crystal, symmetry, functional, remark, ΔH_mix relative to MgCdHg₂Te₄ (P4mm) and MgCdHg₂Se₄ (P4mm) [meV per atom]
Mg₂Cd₂Hg₄Te₇Se, I4mm, PET-OMat-S (machine-learned potential), doubtful: the cell and its end members may not have kept one structure, 12.78
Mg₂Cd₂Hg₄TeSe₇, I4mm, mBEEF, doubtful: it includes the strain energy of another functional's geometry, 38.43